Calculated properties

Formula  Case  Method  Remark  Greatest force pulling the departing fragment back [eV/Å]  Rise of the departing fragment at the greatest force [Å]
amorphous HfO2 with 6.7 OH per nm², then modified (OH replaced by F: 5.0 per nm²)  recoil ejection of HfF from the surface, kick along the outward normal to the group HfF as a whole with ligands that it shared with its neighbours, which has 5 Hf-O and 1 F-Hf bonds to the surface and whose Hf lies 4.36 Å below the highest atom, 1.19 nm² cell at 0 K, one trajectory after a recoil of 26.71 eV, the departing fragment being the kicked atoms with any ligands that hung on them, less any that have broken away  r2SCAN molecular dynamics  may be off, as the trajectory didn't conserve energy well; a learned potential made the glass  10.83  7.32
rearranged amorphous Al2O3 with F  recoil ejection of AlF from the surface, single trajectory, E_recoil = 21.05 eV, AlF with its bridging ligands kicked collectively along the outward normal, 4 Al–O + 1 Al–F + 1 F–Al bonds to the surface, Al depth 2.99 Å below the top atom, cell area 1.11 nm², 0 K, leaving fragment = kicked atoms + ligands still attached − any lost  r2SCAN molecular dynamics  a learned potential made the glass  6.29  1.33
initially adsorbate-free W(110) slab with O added at an areal density of 1.2 nm⁻²  recoil ejection of WO from the surface, collective kick of the WO unit (shared ligands in) along the surface normal, outward, 10 W–W and 2 O–W bonds to the surface, W at −1.16 Å relative to the highest atom, 0.85 nm² cell, 0 K, one 11.56 eV trajectory, departing species = kicked atoms with ligands that went along, minus any shed  r2SCAN molecular dynamics  -  4.88  1.55
α-cristobalite SiO2(101) slab with F coverage 4.9 nm⁻² and 4.9 nm⁻² of additional HF  recoil ejection of H from the surface, kick along the outward normal to the H atom and not to its ligands, which has 1 H-F bond to the surface or its ligands and lies 1.16 Å below the highest atom, 1.63 nm² cell at 0 K, one trajectory after a recoil of 7.445 eV, the departing fragment being the kicked atoms with any ligands that hung on them, less any that have broken away  r2SCAN molecular dynamics  -  0.91  0.05